HSE06 gives Mg on Al's site next to a vacancy of N in wurtzite AlN (P63mc) (in its lowest form at each charge) (remark: not checked against measurements) a donor level (+/0) above E_v of 1.42 eV, a pressure coefficient of ε(+1/0) − E_V of -25 meV/GPa and a ∂(E_CBM − ε(+1/0))/∂P of 69 meV/GPa.